Compound  Space group  Case  Theory  Remark  Result
amorphous HfO₂ with 6.7×10¹⁴ OH/cm²  -  reaction Hf(NMe2)4 → HfC8H24N4(H)* (in which the surface's O-H bond parts, with what it took from the surface in brackets; Hf(NMe2)4 = tetrakis(dimethylamido)hafnium) at a full inhibitor layer of chlorotrimethylsilane (bound by SiMe3Cl + H* → SiC3H9* + HCl; 2.5 per nm²), less one molecule per cell,, surface cell area 1.19 nm²  ωB97M-V//r²SCAN+rVV10  not checked against measurements; one patch of a glass that a learned potential made  transition-state level, with the zero of energy at the separated reactants -0.91 eV; surface reaction barrier starting from the adsorbed state 0.29 eV; inhibitor-induced shift in transition-state energy (inhibited minus uninhibited surface, each at its best site) 1.74 eV
Ni–Ba pair (neutral atoms, isolated)  -  lowest-energy state found, zero impact parameter, as a function of c.m. collision energy  scalar-relativistic LDA  not checked against measurements  classical turning point at 1000 eV 0.634 angstrom; classical turning point at 3000 eV 0.4549 angstrom
cubic yttria  Ia-3  carbon-for-oxygen substitution  r²SCAN with HSE06 band edges  the host's gap may be too narrow  (0/2+) level relative to the valence band maximum 2.97 eV; (0/2+) level's depth below the conduction band minimum 2.69 eV; (1−/0) level relative to the valence band maximum 3.42 eV; (1−/0) level's depth below the conduction band minimum 2.23 eV; (2−/1−) level relative to the valence band maximum 4.20 eV; (2−/1−) level's depth below the conduction band minimum 1.45 eV
Rh2Si  Pnma  Si on Rh's site, the 4c Rh site whose nearest neighbor is Si at 2.39 Å  DFT (r2SCAN)  -  Ω_rel (supercell size: 192 sites) 1.6 Å^3; shortest defect–Rh distance 2.47 angstrom; Δr(Si), displacement of the defect atom from the site centre 0.19 angstrom; Bader charge on the Si point-defect atom 0.62 e